Simulation summary

[rev-vdW-DF2] α-cristobalite SiO2(101) with 4.9 single silanols per nm², band of the O-H stretch of hydrogen-bonded OH bonded to In and Si (one mode per cell) at the reacting site after the step In-O-H* + HfCl4 → In-O-HfCl3* + HCl (earlier: InMe3 binds at O-H and loses Me as CH4, then H2O replaces the grafted group's Me with OH, releasing CH4 (twice)), 1.6 nm² cell (remark: not checked against measurements; the product may have lower forms): IR intensity per cell from the dynamic dipole normal to the surface = 260 km/mol